Simulation summary

DFT-PBE run on ScIn3O6 in No. 164, -1.6% uniaxial strain along [11-20] finished: lattice constant a = 3.555 Å, cell parameter along the c axis = 12.59 Å, ρ_calc = 5.925 g cm⁻³, mean nearest-neighbour distance = 2.138 Å, minimum first-shell coordination distance d_min of O = 2.040 Å, longest O bond length in the first coordination shell = 2.303 Å